Ti2GaN (P63/mmc), r2SCAN structure | PBEsol | ⟨vF⟩: 4.19 ×10⁵ m/s
GaZr2 (I4/mcm, #140), relaxed using the r2SCAN functional | r²SCAN + spin-orbit coupling | ⟨vF⟩: 4.15 ×10⁵ m/s
C15 ScAl2 (Fd-3m, #227), relaxed using the r2SCAN functional | LAK | ⟨vF⟩: 5.17 ×10⁵ m/s
ScRu3C (Pm-3m), r2SCAN structure | r²SCAN + spin-orbit coupling | ⟨vF⟩: 4.93 ×10⁵ m/s
monoclinic Pt2LaGe2 (P21/c, #14), r²SCAN geometry, b < c < a setting | HSE06 | ⟨vF⟩: 6.04 ×10⁵ m/s
RhNiAs (P4/nmm, #129), relaxed using the r2SCAN functional | r2SCAN | ⟨vF⟩: 6.52 ×10⁵ m/s
Cu2ZrIn (Fm-3m), r2SCAN structure | r²SCAN + spin-orbit coupling | ⟨vF⟩: 7.29 ×10⁵ m/s
HfPtAl (P-62m), r2SCAN structure | HSE06 | ⟨vF⟩: 4.72 ×10⁵ m/s
AlLuB4 (Cmmm, #65), r²SCAN meta-GGA geometry, axes labelled b, a, c from longest to shortest | HSE06 | ⟨vF⟩: 9.42 ×10⁵ m/s
LiIrIn2 (Fm-3m), r2SCAN structure | HSE06 | ⟨vF⟩: 11.3 ×10⁵ m/s
In5Bi3 (I4/mcm), r2SCAN structure | r2SCAN (remark: without dispersion, so weakly bound layers or chains may lie too far apart) | ⟨vF⟩: 6.35 ×10⁵ m/s
Rb (Im-3m, #229), relaxed using the r2SCAN functional | r²SCAN + spin-orbit coupling | ⟨vF⟩: 7.88 ×10⁵ m/s
PdNbSi (Pnma, #62), structure optimized with r2SCAN, axes chosen so that c > a > b | HSE06 | ⟨vF⟩: 3.53 ×10⁵ m/s
Ir5Mg2GeB2 (P4/mbm, #127), relaxed using the r2SCAN functional | HSE06 | ⟨vF⟩: 9.49 ×10⁵ m/s
V2H (I41/amd, #141), relaxed using the r2SCAN functional | LAK | ⟨vF⟩: 4.14 ×10⁵ m/s